First-principles data

According to an optimally tuned hybrid (PBE-based), YBO3 (yttrium orthoborate) in Pnma has a tuned fraction of short-range exact exchange of 33.8 % and a spread Ω of the Wannier function used in the optimal tuning of 0.96 Å².
According to an optimally tuned hybrid (PBE-based), GeSb2Se4 in R-3m has a tuned fraction of short-range exact exchange of 19.4 % and a spread Ω of the Wannier function used in the optimal tuning of 5.35 Å².
According to an optimally tuned hybrid (PBE-based), orthorhombic distrontium silicide in Pnma has a tuned fraction of short-range exact exchange of 11.7 % and a spread Ω of the Wannier function used in the optimal tuning of 5.26 Å².
According to an optimally tuned hybrid (PBE-based), Cs2NaAsBr6 in Fm-3m has a tuned fraction of short-range exact exchange of 39.8 % and a spread Ω of the Wannier function used in the optimal tuning of 8.70 Å².
According to an optimally tuned hybrid (PBE-based), ordered Sr0.8Ca0.2O in C2/m has a tuned fraction of short-range exact exchange of 27.3 % and a spread Ω of the Wannier function used in the optimal tuning of 1.29 Å².
According to an optimally tuned hybrid (PBE-based), SnGe2O6 in C2/c has a tuned fraction of short-range exact exchange of 29.1 % and a spread Ω of the Wannier function used in the optimal tuning of 0.89 Å².
At the an optimally tuned hybrid (PBE-based) level, Bi2Si3O9 in P63/m shows a tuned fraction of short-range exact exchange of 29.8 % and a spread Ω of the Wannier function used in the optimal tuning of 0.90 Å².
According to an optimally tuned hybrid (PBE-based), HfGeO4 in I41/a has a tuned fraction of short-range exact exchange of 27.5 % and a spread Ω of the Wannier function used in the optimal tuning of 1.01 Å².